When the (100) surface of ZrFePdSi2 (I-4m2) (3.9 Å film) is calculated with GGA-PBE (remark: doubtful), the work function is 4.5 eV.
When a sheet of Al4Te2SeS is calculated with GGA-PBEsol, the electron affinity is 3.9 eV.
When the (11-20) surface of ScAlN2 (P3m1) (6.7 Å film) is calculated with HSE, the calculated smallest direct gap is 3.264 eV.
When SnGeTe3 (P21/c) is calculated with rVV10, the volume is 35 Å³ per atom.
When In4PAs3 (Pmm2) is calculated with GGA-PBE, the bulk modulus is 51 GPa.
When SnGeSi(010) surface (Cm) (slab thickness 8.4 Å, H-passivated) is calculated with HSEsol, the calculated smallest direct gap is 1.869 eV.
We ran GGA-PBE on the cadmium nickel selenide CdNiSe2 (R3m) and found that its energy of formation is -0.3 eV per atom.
When a sheet of CoCrCl6 is calculated with vdW-DF2, the ionization potential is 7.2 eV.
When rock salt hafnium nitride (Fm-3m) is calculated with GGA-PBE, the density of states within about 0.2 eV of the Fermi level is 0.299 states/eV per atom and the mean Fermi velocity is 11.07 10⁵ m/s.
We ran PET-OMat-S (machine-learned potential) on a (110)-oriented surface of titanium tantalum carbide TiTaC2 (P4/mmm) (film thickness 11.0 Å) and found that its surface energy is 1.4 J/m².
We ran GGA-PBE on a (100)-oriented surface of hafnium niobium oxide HfNbO4 (Pmmn) (film thickness 5.4 Å) and found that its density of states within about 0.2 eV of the Fermi level is 0.311 states/eV per atom.
We ran r²SCAN on a neutral vacant Sb site in niobium bismuth antimonide Nb6BiSb (Pm-3) (32-atom supercell, referenced to the pure elements) (remark: doubtful: it includes the strain energy of another functional's geometry) and found that its defect formation energy is 5.4 eV.